LAK on r2SCAN geometries predicts that an In atom (bonded to 5 O; 3.50 Å from the defect) at interstitial H (charge +1; as a hydroxyl; nearest metals Zn at 2.4 Å, In at 2.6 Å, Zn at 2.6 Å, Zn at 2.8 Å and In at 2.9 Å) in amorphous InGaZnO4 of low density (5.24 g/cm³) (remark: such values missed their lab check, which had only other elements; a learned potential made the glass; the sign means little, as η is near 1) has a ¹¹⁵In quadrupole coupling C_Q (eQV_zz/h) of -212 MHz.